First-principles data

r2SCAN+rVV10 predicts that Li(NH3)Br (P21/m) has a vacuum potential step across an isolated monolayer of 0.00 eV.

r2SCAN+rVV10 gives Cd2P2Se6 (R-3) a vacuum potential step across an isolated monolayer of 0.00 eV.

optB86b-vdW gives HSi2O3Cl (P1) a vacuum potential step across an isolated monolayer of 0.80 eV.

r2SCAN+rVV10 gives LuGaBr (P-3m1) a vacuum potential step across an isolated monolayer of 0.00 eV.

r2SCAN+rVV10 gives Mg3Si4O10(OH)2 (P-1) a vacuum potential step across an isolated monolayer of 0.00 eV.

r2SCAN+rVV10 predicts that CuC3NH4I (P-1) has a vacuum potential step across an isolated monolayer of 0.00 eV.

optB86b-vdW predicts that PbIF (P4/nmm) has a vacuum potential step across an isolated monolayer of 0.00 eV.